First-principles data

When tetragonal HfIr4Sc3 (I4/mmm, no. 139) is calculated with r²SCAN, the unscreened plasma energy of free electrons is 5.61 eV, the least unscreened plasma energy over polarisations is 2.94 eV, the lowest plasmon is 13.02 eV, the plasmonic quality −ε1/ε2 at 633 nm is 0.39, the sunlight absorbed by an opaque piece is 41 % and the daylight through a 10 nm film is 40 %.